First-principles data

SiO2(101) (α-cristobalite, 4.9 single silanols/nm²), band of the bend of OH bonded to Si (one mode per cell) at the reacting site after the step O-HfCl3* + MeOH → O-HfCl2(OMe)* + HCl (earlier: HfCl4 binds at O-H and loses Cl as HCl), lateral cell size 1.6 nm²
functional: PBEsol
remark: not checked against measurements; the product may have lower forms; rough, from few k-points
IR band intensity per simulation cell (sum over both field directions parallel to the surface): 40 km/mol